According to ωB97X-D3(BJ), gaseous Mo(NtBu)2(NH2) (name: amidobis(tert-butylimido)molybdenum) has a zero-point energy of 7.624 eV.